Task: estimate the r2SCAN result for ScHf3As4 in I4/mmm.
Answer: worst-axis resistivity scaling figure of merit ρ0 × λ 25.5 ×10⁻¹⁶ Ω m²

Task: estimate the r2SCAN result for NiSnGe in Pnma.
Answer: nearest-neighbour bond length d(Ni–Ge) 2.44 Å and nearest-neighbour bond length d(Ni–Sn) 2.57 Å